Computed values

V_O near the Al$_2$SiO$_5$/GaN(0001) interface, 5.0 Å into the amorphous Al2SiO5 from interface 1, the Ga face, (0001), of GaN against Al2SiO5, total charge +1, reaction: H in the O vacancy → the vacancy + H on a nearby anion
functional: HISS + transition-state theory with a kT/h prefactor
remark: one path at one site in one model; the products have a lower arrangement; not checked against measurements
log10 k$_r$ (s⁻¹, ZPE-corrected, T = 125 °C): 5.8
log10 k$_r$ (s⁻¹, ZPE-corrected, T = 400 °C): 8.9

ordered Hf$_{0.5}$Zr$_{0.5}$O$_2$ in No. 7, titanium-on-hafnium substitution, polar orthorhombic phase, Hf and Zr in alternate (001) planes, charge -2, spin 1, about C1 symmetry, nucleus: Zr with 7 O at 2.05 to 2.34 Å, 3.38 Å from the atom with the most spin
functional: DD-PBE0 on HSE06 geometries
Voronoi atomic spin population ρ: 0.019 electrons

bare Ru(0001), inhibitor layer of butanethiol (bound by BuSH → C4H9S* + ½ H2), 1.57 nm² cell
functional: r²SCAN+rVV10
remark: this method missed its lab check on layers' densities and losses
reaction energy per newly adsorbed molecule as the surface density rises from 0 to 0.6 molecules/nm²: -2.93 eV
reaction energy per newly adsorbed molecule as the surface density rises from 0.6 to 1.3 molecules/nm²: -2.84 eV
reaction energy per newly adsorbed molecule as the surface density rises from 1.3 to 1.9 molecules/nm²: -2.78 eV
reaction energy per newly adsorbed molecule as the surface density rises from 1.9 to 2.5 molecules/nm²: -2.72 eV
reaction energy per newly adsorbed molecule as the surface density rises from 2.5 to 3.8 molecules/nm²: -2.36 eV
reaction energy per newly adsorbed molecule as the surface density rises from 3.8 to 4.4 molecules/nm²: -2.24 eV

α-quartz SiO$_2$(0001) surface at a geminal hydroxyl coverage of 9.7 nm⁻², surface O atom (bonded to Si; accepting an H bond from N, accepting an H bond from O; 0.1 Å above the adsorbate-free surface's top heavy atom) beside intact adsorbed HNMe2, coverage = 0.70/nm2
functional: r²SCAN on r²SCAN+rVV10 geometries
net Bader charge of the oxygen atom in the ground state: -1.50 e
final-state Bader charge of O, including the core-hole charge: -0.84 e

amorphous oxide with a metal composition of In:Ga:Zn = 1:3:2, O atom (bonded to 2 Ga and 2 Zn; to 1 Ga and 3 Zn without the defect; 1.65 Å from the defect) at an O vacancy holding one H (charge -1; as H on metal; the missing O was bonded to 1 Ga and 3 Zn; nearest metals Ga at 1.6 Å, Zn at 1.6 Å, Ga at 2.0 Å, Ga at 3.2 Å and Ga at 3.3 Å)
functional: DFT-r2SCAN
remark: not checked against measurements; a learned potential made the glass; it may ionize in a larger cell; metals trap two of the electrons, and in HSE06 such forms are almost never as stable as charge +1; without the cell's charged background, about 0.2 eV higher per unit of positive charge; with the core hole its sign may differ
initial-state O 1s binding energy relative to the average for oxygen in the defect-free film: -0.58 eV
initial-state O 1s core-level binding energy shift relative to the same atom in the defect-free structure: -0.10 eV

t-phase (P42/nmc) HfO$_2$ with 12.5% Ce substitution on the cation sublattice in a clustered, adjacent-site configuration, supercell of Hf$_{28}$Ce$_4$O$_{64}$, σ$_{ij}$ = 0 for all components
functional: r²SCAN+rVV10
remark: the tetragonal cell is distorted, and is tetragonal only on average
effective coordination number of Ce: 7.6
average length of bonds to Ce: 2.302 angstrom
effective coordination number of Hf: 6.5
average length of bonds to Hf: 2.134 angstrom
effective coordination number of O: 3.3
average length of bonds to O: 2.152 angstrom

TiSi$_2$ in No. 70, fluorine interstitial, a shortest, b intermediate, c longest
functional: r²SCAN + defect scattering theory
remark: not checked against measurements; a host atom left its site as it relaxed
average residual resistivity per at.% over crystal directions, dilute limit: 22.2 μΩ cm per at.%
a-axis residual resistivity per atomic percent in the dilute limit: 17.9 μΩ cm per at.%
specific residual resistivity along the b axis (dilute limit): 22.9 μΩ cm per at.%
residual resistivity increase per at.% of defects along [001], dilute limit: 25.9 μΩ cm per at.%

diamond cubic Si in No. 227, manganese-boron pair (Mn$_{\mathrm{i}}$–B$_{\mathrm{Si}}$), charge 0, spin 2, about Cs symmetry, nucleus: Si with 4 Si at 2.35 to 2.36 Å, 4.8 Å from the atom with the most spin, mean of 2 alike
functional: PBEsol on HSE06 geometries
Voronoi atomic spin population ρ: 0.027 electrons